First-principles data

* Sc2CSe (space group R3m), neutral Sc-site vacancy (V_Sc) (7-fold site), 28-atom cell: PW91 cell spin magnetic moment 3 Bohr magnetons, highest spin moment of any atom 1.289 Bohr magnetons